Computed values

Ru(Me-amd) adsorbed on Al-terminated RuAl(100), Me-amd: N,N'-dimethylacetamidinate by rev-vdW-DF2 => shortest bond from adsorbate Ru to surface Al 2.37 Å, shortest bond from adsorbate Ru to surface Ru 2.87 Å, shortest bond from adsorbate N to surface Al 1.96 Å, longest Ru-N bond length within the adsorbate 2.40 Å, longest C-N bond length within the adsorbate 1.47 Å, Ru-C bond length within the adsorbate 2.13 Å